Calculated properties

With DFT-HSE06, we obtain for W_Al in melt-quenched amorphous O₀.₆La₀.₂Al₀.₂ (averaged over sites) (remark: this method failed its lab check; a learned potential made the glass) an effective correlation energy U (charge +2) of 0.71 eV, an effective correlation energy U (charge +1) of 0.30 eV and an effective correlation energy U (charge 0) of 0.66 eV.

With DFT-HSE06, we obtain for Oᵢ in melt-quenched amorphous O₀.₆₃₆₄Zr₀.₁₈₁₈Al₀.₁₈₁₈ (averaged over sites) (remark: this method failed its lab check; a learned potential made the glass) an effective correlation energy U (charge 0) of 1.55 eV and an effective correlation energy U (charge -1) of -0.54 eV.

With DFT-HSE06, we obtain for Cr on Ti's site in amorphous TiO2 (mean over sites) (remark: this method failed its lab check; a learned potential made the glass; only 2 of 6 sites gave a value) an effective correlation energy U (charge -1) of 1.62 eV.

With DFT-HSE06, we obtain for H_O in melt-quenched amorphous Si₀.₄N₀.₄O₀.₂ (averaged over sites) (remark: this method failed its lab check in oxides; a learned potential made the glass) an effective correlation energy U (charge 0) of -0.37 eV.

Calculations on holes trapped by the film itself in melt-quenched amorphous O₀.₆₆₆₇Hf₀.₁₆₆₇Si₀.₁₆₆₇ (averaged over sites) with DFT-HSE06 (remark: this method failed its lab check; a learned potential made the glass) yield an effective correlation energy U (charge +1) of -0.12 eV.

With DFT-HSE06, we obtain for Co_La in melt-quenched amorphous O₀.₆La₀.₄ (averaged over sites) (remark: this method failed its lab check; a learned potential made the glass) an effective correlation energy U (charge 0) of 1.13 eV and an effective correlation energy U (charge -1) of 1.82 eV.

Calculations on Cr_Mg in melt-quenched amorphous O₀.₆Si₀.₂Ca₀.₁Mg₀.₁ (averaged over sites) with DFT-HSE06 (remark: this method failed its lab check; a learned potential made the glass; HSE06 spreads holes too much in silica) yield an effective correlation energy U (charge +1) of 2.12 eV and an effective correlation energy U (charge 0) of 2.44 eV.

Calculations on Ga_Si in melt-quenched amorphous O₀.₄₅₄₅Hf₀.₁₈₁₈Si₀.₁₈₁₈N₀.₁₈₁₈ (averaged over sites) with DFT-HSE06 (remark: this method failed its lab check in oxides; a learned potential made the glass; only 1 of 6 sites gave a value) yield an effective correlation energy U (charge -2) of -0.99 eV.

Calculations on V_O in melt-quenched amorphous O₀.₆₆₆₇Zr₀.₃₃₃₃ (averaged over sites) with DFT-HSE06 (remark: this method failed its lab check; a learned potential made the glass; only 5 of 12 sites gave a value) yield an effective correlation energy U (charge -1) of 0.25 eV.

Calculations on Ir_Si in melt-quenched amorphous N-Si (42.9 at.% Si, balance N) (averaged over sites) with DFT-HSE06 (remark: this method failed its lab check in oxides; a learned potential made the glass) yield an effective correlation energy U (charge 0) of 0.84 eV, an effective correlation energy U (charge -1) of 1.24 eV and an effective correlation energy U (charge -2) of 0.68 eV.

Calculations on interstitial O in amorphous WO3 (mean over sites) with DFT-HSE06 (remark: this method failed its lab check; a learned potential made the glass) yield an effective correlation energy U (charge 0) of 0.58 eV and an effective correlation energy U (charge -1) of -1.19 eV.

Calculations on Hᵢ in melt-quenched amorphous O₀.₆Y₀.₄ (averaged over sites) with DFT-HSE06 (remark: this method failed its lab check; a learned potential made the glass) yield an effective correlation energy U (charge 0) of -2.56 eV.